| Formula | Functional | Result |
|---|---|---|
| Pt(111) surface under −2% strain at 180 °C | RPBE | d-band center -2.21 eV; lowest energy of exchange with the subsurface layer 0.00 eV |
| Pd overlayer on Pt(111) at a temperature of 200 °C | Our DFT code (PBE) | d-band center -1.88 eV; lowest energy of exchange with the subsurface layer -0.05 eV; M–CO stretching frequency of atop CO 464 cm⁻¹; temperature for thermal desorption 538 K |
| Ir3Ga/Ir(111) at +2% strain, 210 °C | VASP (RPBE) | d-band center -1.79 eV; lowest energy of exchange with the subsurface layer -0.29 eV; ΔE for CO adsorption -1.74 eV; M–CO stretching frequency of atop CO 513 cm⁻¹; ν(C–O) of atop CO 2043 cm⁻¹ |
| Rh/Pt(111) with an interlayer of Ir | RPBE | d-band center -1.82 eV; lowest energy of exchange with the subsurface layer 0.06 eV; energy of adsorbed OH above the scaling-relation value -0.14 eV |